Calculated properties

Compound	Space group	Case	Theory	Remark	Result
Σ5(310) grain boundary in aluminum with segregated cobalt	-	-	DFT (PBE)	-	boundary energy -0.086 J/m²; work of separation 1.88 J/m²; segregation energy of the least bound solute -0.879 eV; boundary expansion 0.591 Å
CsCu2ScBr6	P-1	element: Cu, temperature: 600, vacancies: 0	PET-MAD, by classical dynamics	an upper limit	log10 of Cu's tracer diffusion coefficient (or its upper limit) at 600 K in the perfect crystal, in dynamics under a universal potential -6.13 cm²/s; log10 of Cu's ionic conductivity (or its upper limit) at 600 K in the perfect crystal, in dynamics under a universal potential -1.95 S/cm